According to DFT-r2SCAN, a Ga atom (bonded to 4 O at 1.81 to 1.94 Å) in amorphous InGaZnO4 with a low mass density of 5.24 g cm⁻³ (undefected host, quenched structure no. 7) (remark: such values missed their lab check; a learned potential made the glass; the sign means little, as η is near 1) has a NQCC C_Q for Ga-71 of 23.0 MHz and a η (EFG) of 0.90.